Computed values

ωB97X-D3(BJ) gives gaseous Fe(CO)3(PF3)⁻ (doublet, anion of: tricarbonyl(trifluorophosphine)iron) a Fe-C distance (center to ligand) of 1.781 Å, a Fe-P distance of 2.042 Å, a C-Fe-C angle of 118 degrees and a C-Fe-P angle of 98 degrees.